orthorhombic Se3SnY [Imm2] by r2SCAN -> formation energy -1.19 eV per atom
beta-calcium nitride by r2SCAN -> shear modulus G 41 GPa, Young's modulus (Y) 105 GPa
LaAg8Zn4 [I4/mmm] by r2SCAN -> density ρ 9.10 g/cm³, E_compound − E_competing phases -5 meV/atom, cohesion energy 2.68 eV per atom, N(E_F) 0.36 per eV per atom
tetragonal Al2BiP [I-42d] by r2SCAN -> high-frequency dielectric constant ε_∞ (r2SCAN) 10.62
trigonal B4MoRe3 [P-3m1] by r2SCAN -> formation energy -0.31 eV per atom
Be2VN3 [Cmc21] by r2SCAN -> shear modulus G 109 GPa, Young's modulus (Y) 276 GPa
trigonal Ge2N7Ti4 [P-3m1], substrate: SiC(0001) by r2SCAN -> epitaxial strain on 4H-SiC(0001) at the optimal simple lattice match 1.7 %, misfit strain for the best symmetry-preserving match to 4H-SiC(0001) 1.7 %, misfit strain for the best simple symmetry-preserving match to 4H-SiC(0001) 1.7 %, minimal coincident interface area (MCIA) with 4H-SiC(0001) at 2% tolerance 8 Å²
tetragonal AuInSnTe4 [I-4] by r2SCAN -> net magnetic moment μ 0.00 μ_B/atom
cubic Ba2CeO6Pt [Fm-3m] by r2SCAN -> bulk elastic modulus 153 GPa
trigonal Mg2N2Zr [P-3m1] by r2SCAN -> line resistivity at 8 nm linewidth and 300 K (square cross-section, r2SCAN with any spin-orbit coupling correction) 25.0 micro-ohm cm, Drude relaxation time at 300 K (r2SCAN, with any spin-orbit correction) 18.3 fs, r2SCAN Ziman electron-phonon resistivity at 77 K, SOC-corrected where applicable 1.01 micro-ohm cm, plasma frequency ω_p (r²SCAN, with any spin-orbit correction) 4.01 eV, r2SCAN phonon-limited temperature coefficient of resistivity α at 300 K with any correction for spin-orbit coupling 0.471 % per K, ρ_max/ρ_min over directions (r2SCAN, SOC-corrected where applicable) 6.84
monoclinic Al4La2O15Sr6(11-1) [Cc] by r2SCAN -> surface energy σ 1.16 J/m2
cubic Lu3O6Sc [Ia-3] by MPB, on r²SCAN with the gap of HSE06 -> min. wavelength for anomalous dispersion (negative β_2) in a waveguide 564 nm